Simulation summary

Within r2SCAN+D3(BJ)-ATM, delafossite ScCuO<sub>2</sub> (R-3m) (-0.8% [1-100] uniaxial strain) is found to have an energy difference ΔE with respect to the unstrained lattice of 0.479 meV atom⁻¹ and a uniaxial stress σ (positive in tension) of -1.520 GPa.
Within PBEsol, Y<sub>2</sub>CuAgSn (Amm2) is found to have a bulk elastic modulus of 78 GPa.